Computed values

- alpha-quartz silica in P3221, no. 154, vacancy–hydrogen complex (Va_O–H_i), charge +1, atom: Si with 1 H at 1.47 Å and 3 O at 1.62 Å, 1.5 Å from the defect: r²SCAN ΔSCF (remark: such values missed their lab check; the frozen core may make Si's shifts 10 to 20% too large) Si 2p BE shift vs. pristine crystal -0.03 eV, initial-state term of ΔE_B(Si 2p) (defective minus perfect crystal) 0.05 eV, final-state relaxation contribution to the Si 2p BE shift from the perfect-lattice value -0.08 eV
- am-InGaZnO4, O atom (bonded to 1 In, 1 Ga and 1 Zn; 3.51 Å from the defect) at an O vacancy (charge 0; the missing O was bonded to 1 In and 3 Zn; nearest metals In at 1.5 Å, Zn at 2.0 Å, Zn at 2.1 Å, Zn at 2.2 Å and Ga at 3.9 Å): LAK on r²SCAN geometries (remark: such values missed their lab check; a learned potential made the glass) C_Q (e²qQ/h) of ¹⁷O 5.64 MHz
- Σ5 (11 7 0)/(13 1 0)[001] asymmetric tilt grain boundary in bcc Mo: RPBE (remark: the same calculation in r2SCAN missed its lab check) specific grain boundary energy 1.871 J m-2
- bare W(110) surface, reaction Ru(tmm)(CO)3 → Ru(tmm)(CO)2* + CO* (Ru(tmm)(CO)3 = tricarbonyl(trimethylenemethane)ruthenium) at a full inhibitor layer of butanal (bound by butanal → C4H7O* + ½ H2; 4.0 per nm²), cell footprint 1.48 nm², gas pressure set to 10 Pa: transition-state theory on optB88-vdW//r²SCAN+rVV10 (remark: not checked against measurements; the inhibitors move aside, over an unknown barrier; the product can fall back, so it assumes a further step that takes 1 s; with estimated vibrations) log10 of net reaction events per site per second at 150 °C, disregarding competing reactions -13.1, log10 of net reaction events per site per second at 250 °C, disregarding competing reactions -13.7, log10 of net reaction events per site per second at 350 °C, disregarding competing reactions -14.2